Within hybrid DFT (HSE06), Cr substituting for W in WTi2SiC4 (P3m1) (1 in 4) is found to have a net μ_spin per cell of 2.009 Bohr magnetons and a maximum spin magnetic moment on a single atom of 2.213 Bohr magnetons. Within DFT (PBEsol), NiRhSi4 (C2/m) is found to have a mean atomic volume of 14.1 A^3/atom. NbTa3C5 (Cm) was studied in mBEEF (remark: doubtful: it includes the strain energy of another functional's geometry), where its ΔEf equals -0.11 eV per atom. The (010) surface of GdSeO3Cl (Pnma) (7.0 Å film) was studied in hybrid DFT (HSE06), where its magnetic moment equals 1.17 μB/atom. Within DFT (PBEsol), a tellurium-on-arsenic substitution (TeAs) in Cr3Sr2As2O2 (C2) (1 in every 8 substituted) is found to have a substitution energy E_sub of 0.51 eV. A neutral hafnium-on-scandium antisite defect (HfSc) in Hf2ScCaN4 (Imma) (calculated in a cell of 32 atoms) was studied in r2SCAN+SOC, where its density of electronic states g(E) within roughly 0.4 eV on either side of the Fermi level equals 0.183 states/eV per atom. The (010) surface of AgGeSiP3 (Cm) (7.5 Å film) was studied in PBEsol+D3(BJ), where its electron affinity (EA) equals 5.04 eV. Within hybrid DFT (HSE06), a (11-20)-oriented InHf4C2Sb surface (P-6m2) (d_slab = 5.0 Å) is found to have a WF of 3.78 eV. V3Cr (P4/mmm) was studied in vdW-DF-cx, where its density of electronic states g(E) within roughly 0.4 eV on either side of the Fermi level equals 1.387 states/eV per atom. a (010)-oriented ZrY5Sb6 surface (C2/m) (d_slab = 19.3 Å) was studied in HSEsol (remark: doubtful: it includes the strain energy of another functional's geometry), where its surface energy γ equals 1.18 J/m^2. Within r2SCAN+SOC, a (110)-oriented YLaCa2 surface (P4mm) (d_slab = 7.9 Å) (remark: doubtful: it includes the strain energy of another functional's geometry) is found to have a surface energy γ of 0.66 J/m^2. Within DFT (r2SCAN), Ca3NSb (P63/mmc) is found to have a lattice parameter a of 6.853 Å and a cell length c of 5.965 Å. Within HISS, AlNaSe2 (C2/m) (remark: doubtful) is found to have a hole effective mass mh* harmonically averaged over directions of 0.617 m_e. Cu2ScMg (P63/mmc) was studied in MS-B86bl (remark: doubtful: it includes the strain energy of another functional's geometry), where its ΔEf equals -0.20 eV per atom. a (11-20)-oriented ordered Mg0.25Hg0.75Te surface (R3m) (d_slab = 4.6 Å) was studied in hybrid DFT (HSE06) (remark: doubtful: it includes the strain energy of another functional's geometry), where its surface energy γ equals 0.14 J/m^2. A neutral scandium vacancy (VSc) (site 3 of 3) in ScSbSeTe2 (P1) (30-atom supercell, referenced to the pure elements) was studied in HSE06+D3(BJ) (remark: doubtful: it includes the strain energy of another functional's geometry), where its formation energy E_f equals 5.60 eV.